Task: estimate the LDA result for a monoclinic Co₃Al₄(010) slab (Cm) (5.4 Å thin film).
Answer: vacuum work function 4.17 eV

Q: What does optB86b-vdW give for a 2D sheet of monoclinic W₂Se₃S (Cm) (2L) (remark: doubtful)?
A: The E_vac − E_CBM is 4.24 eV.

Task: estimate the PBE result for bismuth replacing molybdenum (Bi_Mo) (site 2 of 2) in hexagonal MoN (P6₃/mmc) (1 of 16 replaced).
Answer: lattice constant a 2.888 Å, unit cell dimension c 11.62 Å, average distance from the dopant site to its 6 nearest neighbors 2.435 Å and relative change in volume per atom 3.789 %

Task: estimate the SCAN result for a trigonal Ga₂AlAsSb₂(112̄0) slab (P3m1) (8.5 Å thin film).
Answer: E_vac − E_CBM 4.00 eV